Computed values

1. rutile GeO2 [P42/mnm], Co on Ge's site, charge 0, spin 1/2, about D2h symmetry: HSE net spin on all the Co atoms 1.00 electrons, net spin on all the Ge atoms 0.00 electrons, net spin on all the O atoms 0.00 electrons
2. hexagonal La2O3 [P-3m1], Co on La's site, charge -2, spin 1, about C1 symmetry: r2SCAN on HSE06 geometries net spin on all the Co atoms 1.95 electrons, net spin on all the La atoms -0.04 electrons, net spin on all the O atoms 0.09 electrons
3. monoclinic ZrO2 [P21/c], Co on Zr's site, charge -1, spin 2, about C1 symmetry: DD-PBE0 on HSE06 geometries net spin on all the Co atoms 3.17 electrons, net spin on all the O atoms 0.81 electrons, net spin on all the Zr atoms 0.03 electrons